compound; symmetry; case; functional; mean atomic volume [Å³ per atom]
CoNiAl2; P2_1, #4; uniaxially strained by -3% along [100]; PBEsol; 11.7
Cu3TaAs2I2; Cmm2, #35; at p = 6 GPa; r2SCAN; 22.0
MgZn3O4; Cm, #8; uniaxially strained by +3% along [001]; SevenNet-0 (machine-learned potential); 12.5
MgCdSSe; P3m1, #156; -2.4% (10-10) biaxial strain; r2SCAN; 25.1